Computed values

cubic TiPbO3, relaxed from Pm-3m
functional: DFT (PBEsol)
relative energy E_rel (reference: P4mm structure): 15.90 meV atom⁻¹

InCuO2 (#33)
functional: DFT (PBE)
relative energy E_rel (reference: P4mm structure): -213.3 meV atom⁻¹

BiNaO2 (#12)
functional: MACE-MPA-0 (machine-learned potential)
relative energy E_rel (reference: P4mm structure): -43.29 meV atom⁻¹

ordered Mg0.5Zn0.5O (#156)
functional: MACE-MPA-0 (machine-learned potential)
relative energy E_rel (reference: P4mm structure): -36.90 meV atom⁻¹

cubic TiSrO3, Pmmm prior to relaxation
functional: DFT (PBE)
relative energy E_rel (reference: P4mm structure): 1.35 meV atom⁻¹

BaHfS3 (I4/mcm)
functional: DFT (PBE)
relative energy E_rel (reference: P4mm structure): -27.10 meV atom⁻¹

cubic TiBaO3 (#221)
functional: r2SCAN meta-GGA
remark: doubtful: it includes the strain energy of another functional's geometry
relative energy E_rel (reference: P4mm structure): 6.47 meV atom⁻¹

CuSbSe2 (#11)
functional: PBE+D3(BJ)
relative energy E_rel (reference: P4mm structure): -118.4 meV atom⁻¹